{"compound": "cesium strontium plutonium oxide (CsSr₂PuO₅)", "space_group": "Immm", "method": "r2SCAN+U", "maximum integrated spin magnetization within an atomic sphere [Bohr magnetons]": 2.78}
{"compound": "CsAg2MnCl6", "space_group": "P-1", "method": "r2SCAN+U+rVV10", "maximum integrated spin magnetization within an atomic sphere [Bohr magnetons]": 4.47}
{"compound": "chromium niobium selenide (CrNb₂Se₆)", "space_group": "P-1", "method": "r2SCAN+rVV10", "maximum integrated spin magnetization within an atomic sphere [Bohr magnetons]": 2.69}
{"compound": "silver magnesium fluoride (AgMgF₆)", "space_group": "P-1", "method": "r2SCAN", "maximum integrated spin magnetization within an atomic sphere [Bohr magnetons]": 0.41}
{"compound": "CaF2-type FeSi₂", "method": "r2SCAN", "maximum integrated spin magnetization within an atomic sphere [Bohr magnetons]": 0.93}
{"compound": "cesium lithium ruthenium bromide (Cs₂LiRuBr₆)", "space_group": "P-3m1", "method": "r2SCAN+rVV10", "maximum integrated spin magnetization within an atomic sphere [Bohr magnetons]": 0.78}
{"compound": "cesium vanadium oxide (Cs₂V₄O₉)", "space_group": "P4₂/m", "method": "r2SCAN+U", "maximum integrated spin magnetization within an atomic sphere [Bohr magnetons]": 0.68, "min E(other magnetic orders) − min E(altermagnetic orders) [meV per magnetic atom]": -2.4}
{"compound": "NaMnBrCl₂", "space_group": "Cmcm", "method": "r2SCAN+U", "maximum integrated spin magnetization within an atomic sphere [Bohr magnetons]": 4.51, "mean spin-splitting energy over the uppermost 1 eV of the occupied bands [eV]": 0.012, "mean spin-splitting energy over the first 1 eV of the unoccupied bands [eV]": 0.010, "min E(other magnetic orders) − min E(altermagnetic orders) [meV per magnetic atom]": 0.1}
{"compound": "copper manganese iron sulfide (CuMnFeS₄)", "space_group": "P4₁22", "method": "r2SCAN", "maximum integrated spin magnetization within an atomic sphere [Bohr magnetons]": 3.60, "mean spin-splitting energy over the uppermost 1 eV of the occupied bands [eV]": 0.045, "mean spin-splitting energy over the first 1 eV of the unoccupied bands [eV]": 0.033, "maximal spin polarization P of the charge current [%]": 28, "min E(other magnetic orders) − min E(altermagnetic orders) [meV per magnetic atom]": 1.9}
{"compound": "sodium barium neptunium selenide (Na₃Ba₂NpSe₆)", "space_group": "C2/m", "method": "r2SCAN+rVV10", "maximum integrated spin magnetization within an atomic sphere [Bohr magnetons]": 2.66}
{"compound": "W4Mn", "space_group": "I4/m", "method": "r2SCAN", "maximum integrated spin magnetization within an atomic sphere [Bohr magnetons]": 3.02}
{"compound": "yttrium titanium antimonide (YTiSb)", "space_group": "P4/nmm", "method": "r2SCAN", "maximum integrated spin magnetization within an atomic sphere [Bohr magnetons]": 0.91}